With HISS, we obtain for self-trapped holes (a peroxide at charge +2) in amorphous Ga-Zn oxide (Ga:Zn = 1:1) (Fermi level at the conduction band minimum, against the perfect film) (remark: a learned potential made the glass; not checked against measurements, and a related check on crystals missed) a standard deviation of the site-resolved formation energy at the valence band maximum (q = +2) of 0.49 eV.